Simulation summary

According to r²SCAN, SrGa2O4 (Fd-3m) has an electron effective mass of 0.31 m_0.
According to r2SCAN+U, pyrochlore Mn₂In₂O₇ has an electron effective mass of 0.40 m_0.
At the r²SCAN level, cadmium phosphorus triselenide (R3̄, rhombohedral) shows an electron effective mass of 0.22 m_0.
At the r²SCAN level, ZrCuSiAs-type LaMnAsO shows an electron effective mass of 3.92 m_0.